Computed values

[r²SCAN] LuZrRh2 in Fm-3m: theoretical Eg = 0.00 eV
[HSE] monoclinic RbN3 in C2/m: theoretical Eg = 5.75 eV
[HSE] tetragonal VAuLi2S4 in P-42m: theoretical Eg = 2.23 eV
[r²SCAN] trigonal KGeSiH in P3m1: theoretical Eg = 1.28 eV
[HSE] monoclinic TiAs2O7 in C2: theoretical Eg = 4.71 eV
[r2SCAN+D3] tetragonal BaN2 in I4/mmm: theoretical Eg = 0.00 eV
[GW (G0W0 from r2SCAN)] tetragonal AlPS4 in P-42c: theoretical Eg = 5.03 eV
[DD-RSH-CAM] LiCaP in P63/mmc: theoretical Eg = 2.11 eV
[r2SCAN+rVV10] monoclinic H5O2F in P2_1: theoretical Eg = 6.52 eV
[r2SCAN+rVV10] tetragonal Sr2K4As2O in I4/mmm: theoretical Eg = 1.61 eV
[r²SCAN] tetragonal Ag3Zr2 in I4/mmm, NSP calculation: theoretical Eg = 0.00 eV
[r²SCAN] trigonal Re3Na2O9 in P-3m1: theoretical Eg = 0.00 eV